crystal  symmetry  functional  remark  formation energy from the elements [eV/atom]
Zr3Ir2Cu  P4/mmm  HSE06  doubtful: it includes the strain energy of another functional's geometry  -0.70